Computed values

[r2SCAN+rVV10] short-circuited Ir(111)/Hf₀.₅Zr₀.₅O₂(111)/Ir(111) capacitor with the film in the ferroelectric Pca2_1 phase, 6 cation planes thick, ordered alloy, fcc Ir strained to fit the film, abrupt single-domain model, polarization counted from cubic fluorite, with 1/2 H added for each outermost cation at its top interface, polarized toward the top interface, at the interface that the polarization points away from (remark: not checked against measurements): area-normalised count of contacts from film oxygen to electrode iridium = 8.8 per nm², shortest O(film)–Ir(electrode) distance = 1.98 Å, average O(film)–Ir(electrode) contact distance = 2.14 Å, area-normalised count of contacts from film hafnium to electrode iridium = 15.5 per nm², shortest Hf(film)–Ir(electrode) distance = 2.97 Å, average Hf(film)–Ir(electrode) contact distance = 3.44 Å
[r2SCAN+rVV10] short-circuited Ir(001)/PbZr₀.₅Ti₀.₅O₃(001)/Ir(001) capacitor with a tetragonal P4mm film, 17 cation planes thick, ending in (Zr,Ti)O2, ordered alloy, fcc Ir strained to fit the film, abrupt single-domain model, at the interface that the polarization points away from (remark: not checked against measurements): area-normalised count of contacts from film oxygen to electrode iridium = 12.6 per nm², shortest O(film)–Ir(electrode) distance = 2.04 Å, average O(film)–Ir(electrode) contact distance = 2.04 Å, area-normalised count of contacts from film zirconium to electrode iridium = 12.6 per nm², shortest Zr(film)–Ir(electrode) distance = 2.98 Å, average Zr(film)–Ir(electrode) contact distance = 2.98 Å